compound; space group; functional; result
PbSb2F14(001) surface; P-1, No. 2; r²SCAN+rVV10; "semilocal ionisation energy 10.63 eV; semilocal electron affinity 7.70 eV"
KP4N7; Pmn21; r²SCAN; "shear modulus 94 GPa; Young's modulus 223 GPa"